triclinic Al4B2N2As3P (P1) was studied in HSE06, where its computed energy band gap equals 0.84 eV. Within HSE06, Ge5Se5S (Cm) is found to have a computed energy band gap of 0.00 eV. an orthorhombic MgY3Ir3Zn2(010) slab (Amm2) (film 12.2 angstroms in thickness) was studied in HSE06, where its computed energy band gap equals 0.00 eV. As measured, SnS2 (P-3m1) has a band gap of 2.28 eV (single crystal, 300 K, indirect, XPS and IPES). cubic SnS2 (tin disulfide) (Fd-3m) was studied in WC, where its computed energy band gap equals 1.06 eV.